| compound | system | theory | remark | short lattice constant of the pseudocubic cell [Å] | pseudocubic lattice parameter b_pc, with a_pc ≤ b_pc ≤ c_pc [Å] | longest pseudocubic lattice parameter [Å] |
|---|---|---|---|---|---|---|
| tetragonal (P42/nmc) ZrO2 with Al on 6.25% of the cation sites and Ta on 6.25% of the cation sites | stress-free, one quasi-random Zr28Al2Ta2O64 cell | r²SCAN+rVV10 | not checked against measurements | 5.055 | 5.063 | 5.239 |
| HfO₂ + 3.12 at.% Sr (cation basis), orthorhombic Pbca, antipolar, with 1.56% of O sites empty to balance the dopant charge | +3% biaxial strain relative to the polar phase's (001) plane, lowest-energy orientation for this phase, one Hf₃₁SrO₆₃ SQS cell | DFT (r2SCAN) | not checked against measurements | 4.907 | 5.186 | 5.417 |